| compound | space group | system | observed | method | remark | result |
|---|---|---|---|---|---|---|
| Ga3PAsSb(11-20) slab | P3m1 | d_slab = 8.1 Å | - | SevenNet-0 (machine-learned potential) | - | surface energy γ 0.46 J/m² |
| GeBiSbTe4 | R3m | - | - | vdW-DF-cx | doubtful: the gap is so narrow that the bands may be inverted | electron effective mass m* 0.14 m0 |
| D019 Zr3Al(0001) slab | - | d_slab = 10.0 Å | - | rSCAN | - | average DOS within approximately ±0.2 eV of the Fermi level 1.420 states/eV per atom |
| PtPdGe2 | Pmc2_1 | - | - | optB88-vdW | - | average DOS within approximately ±0.2 eV of the Fermi level 0.246 states/eV per atom |
| baddeleyite-type HfO2(010) slab | - | d_slab = 5.2 Å | - | RPBE | - | valence band maximum below the vacuum level 3.50 eV |
| ZnIn3Al6 | P1 | - | - | MACE-MPA-0 (machine-learned potential) | - | volume 20.4 A^3/atom |
| YNbO4(001) slab | P2/c | d_slab = 10.6 Å | bulk YNbO4 (C2/c): band gap = 4.1 eV | vdW-DF-cx | - | calculated band gap 3.43 eV |
| YBiTe3 | R3m | free-standing 2D crystal, 2 ML | - | SevenNet-0+D3(BJ) (machine-learned potential) | - | cleavage energy E_cl 0.40 J/m² |
| PdIr(10-11) slab | R-3m | d_slab = 7.1 Å | - | r²SCAN+SOC | doubtful: it includes the strain energy of another functional's geometry | surface energy γ 2.09 J/m² |
| stannite-type Cu2ZnSnSe4 | - | neutral copper monovacancy, calculated in a cell of 32 atoms | - | DFT (PBE) | - | mean radial displacement of the defect's first coordination shell (positive outward) -0.084 angstrom; largest displacement of a host atom 0.122 angstrom |
| Ba4Cl3F5 | Pm | - | - | RPBE+D3 | doubtful: it includes the strain energy of another functional's geometry | enthalpy of formation -3.33 eV atom⁻¹ |
| In2Te5 | I4/m | - | - | MACE-MPA-0 (machine-learned potential) | - | modulus of rigidity (Hill average) 11.34 GPa; Young's modulus (Voigt–Reuss–Hill average) 26.26 GPa; second-order elastic constant C11 24.41 GPa; second-order elastic constant C12 -1.85 GPa; second-order elastic constant C13 9.41 GPa; second-order elastic constant C33 46.52 GPa |
| GeSi2 | Imm2 | (100) surface, 7.8 Å film, hydrogen-capped | - | r2SCAN meta-GGA | - | E_vac − E_CBM 3.34 eV |
| TiSi2O6 | C2/c | - | - | DFT (PBE) | - | lattice parameter a 9.749 angstrom; lattice parameter b 8.827 angstrom; length of lattice vector c 5.370 angstrom; mass density 3.059 g cm⁻³; mean nearest-neighbour (NN) spacing 1.659 angstrom; conventional-cell β 110.0 degrees |
| Al4PBi2Sb | P3m1 | neutral Sb vacancy, 32-atom cell, from the pure elements | - | PBE+D3(BJ) | doubtful: it includes the strain energy of another functional's geometry | energy of formation 2.85 eV |
| HfTi3NbN5 | Imm2 | - | - | DFT (PBEsol) | - | enthalpy of formation -1.80 eV atom⁻¹ |